compound & space group & case & functional & remark & result \\
\hline
BaY$_2$O$_2$ & I4/mmm & - & LDA & - & density of electronic states g(E) within roughly 0.2 eV on either side of the Fermi level 0.681 states/eV per atom \\
LaNb$_2$Al$_4$ & I4/mmm & (100) face, 7.0 Å thick film & SG4 & - & WF 4.20 eV \\
CsRb2LaF6 & C2/m & (010) surface, 10.5 Å film & vdW-DF3-opt1 & - & calculated minimum direct band gap 4.879 eV \\
Ti$_6$CN$_2$ & P4$_2$/mnm & nitrogen-site oxygen, sublattice concentration 1/8 & MACE-MPA-0 (machine-learned potential) & - & energy of substitution -1.78 eV \\
CaIrO$_4$ & C2/c & - & optPBE-vdW & - & net magnetic moment μ 0.17 Bohr magnetons per atom \\
NaFeH$_3$ & P6$_3$/mmc & - & r²SCAN & - & net magnetic moment μ 0.40 Bohr magnetons per atom \\
Ba$_3$Zn$_2$Sn$_2$ & C2/m & barium-site strontium (8-fold site), sublattice concentration 1/12 & HSE06 & doubtful: it includes the strain energy of another functional's geometry & energy of substitution 0.07 eV \\
In$_2$Ga$_5$As$_5$Sb$_2$ & Cm & neutral gallium vacancy (site 5 of 5), supercell size: 42 atoms, reference: pure elements & PBEsol & doubtful & ΔE$_f$ 1.57 eV \\